Ag2SiSe3 (space group P1) by r2SCAN+rVV10 -> net magnetic moment 0.00 μB per atom
LaYbBiTe (space group F-43m) by r2SCAN+rVV10 -> net magnetic moment 0.00 μB per atom
Ga2ZrTeO8 (space group P2) by r2SCAN meta-GGA -> net magnetic moment 0.00 μB per atom
PtGe2 (space group Pnnm) by r2SCAN+rVV10 -> net magnetic moment 0.00 μB per atom